Calculated properties

When LaCrCl₂F₄ (I4/mmm) (+2% (001) biaxial strain, out-of-plane dimension fixed) is calculated with MACE-MPA-0 (machine-learned potential), the strain energy per atom is 10.09 meV/atom and the mean in-plane normal stress in the tension-positive convention is 3.188 GPa.
We ran r2SCAN meta-GGA on Ba2HfZrF12 (C222) (+1% biaxial strain in the (100) plane) and found that its strain energy per atom is 1.154 meV/atom and its mean in-plane normal stress in the tension-positive convention is 1.800 GPa.
We ran DFT (PBEsol) on hexagonal SrNiO₃ (uniaxial strain ∥ [11̄00]: -1.5%) and found that its strain energy per atom is 1.357 meV/atom and its axial stress under uniaxial loading (tensile positive) is -2.504 GPa.
We ran PET-OMAD-S (machine-learned potential) on Zr₃TiC₂Sn₂ (P3m1) (+3.6% [112̄0] uniaxial strain, lateral dimensions fixed) and found that its strain energy per atom is 13.93 meV/atom and its axial stress under uniaxial loading (tensile positive) is 7.168 GPa.
We ran PET-OMat-S (machine-learned potential) on famatinite-type In₃GaAs₄ (I4̄2m) (uniaxial strain ∥ [001]: +1.5%) and found that its strain energy per atom is 1.044 meV/atom and its axial stress under uniaxial loading (tensile positive) is 0.779 GPa.
We ran PET-OMAD-S (machine-learned potential) on Ta7Co (Pm-3) (-0.75% biaxial strain in the (001) plane) and found that its strain energy per atom is 2.279 meV/atom and its mean in-plane normal stress in the tension-positive convention is -2.927 GPa.
We ran r2SCAN meta-GGA on RhCu₂Al₄ (Cmmm) (+2% (001) biaxial strain, out-of-plane dimension fixed) (remark: doubtful) and found that its strain energy per atom is 11.58 meV/atom.
We ran PET-MAD-S 1.6 (machine-learned potential) on MAX-phase Ta₂GaC (+2% (0001) biaxial strain) and found that its strain energy per atom is 8.087 meV/atom and its mean in-plane normal stress in the tension-positive convention is 4.198 GPa.
When Cd₅S₂Se₃ (I4/mmm) (uniaxial strain ∥ [001]: -3.6%) is calculated with r2SCAN meta-GGA, the strain energy per atom is 10.67 meV/atom and the axial stress under uniaxial loading (tensile positive) is -4.412 GPa.
When C₆H₃I₂NSe₃ (P1̄) (uniaxial strain ∥ [010]: +1.5%) is calculated with r2SCAN+D3(BJ), the strain energy per atom is 0.112 meV/atom and the axial stress under uniaxial loading (tensile positive) is 0.132 GPa.
When Mg2C (Fm-3m) (+2% uniaxial strain along [111]) is calculated with DFT (PBEsol), the strain energy per atom is 2.198 meV/atom and the axial stress under uniaxial loading (tensile positive) is 2.592 GPa.
We ran DFT (PBEsol) on GaAl₂P₃ (P3m1) (uniaxial strain ∥ [0001]: -1.6%) and found that its strain energy per atom is 2.515 meV/atom and its axial stress under uniaxial loading (tensile positive) is -2.421 GPa.
We ran CHGNet 0.3.0+D3(BJ) (machine-learned potential) on ScGaNb₂O₈ (P1̄) (+4.5% (010) biaxial strain) and found that its strain energy per atom is 35.84 meV/atom and its mean in-plane normal stress in the tension-positive convention is 10.94 GPa.
When YCuSnS3 (P21/m) (+3% biaxial strain in the (001) plane) is calculated with r2SCAN meta-GGA, the strain energy per atom is 9.531 meV/atom and the mean in-plane normal stress in the tension-positive convention is 2.182 GPa.
When InGa₃BP₅ (R3m) (-0.75% (112̄0) biaxial strain) is calculated with r2SCAN meta-GGA, the strain energy per atom is 1.384 meV/atom and the mean in-plane normal stress in the tension-positive convention is -1.476 GPa.
We ran CHGNet 0.3.0 (machine-learned potential) on Ba₂LaIrO₆ (C2/m) (-1% (001) biaxial strain) and found that its strain energy per atom is 0.840 meV/atom and its mean in-plane normal stress in the tension-positive convention is -0.845 GPa.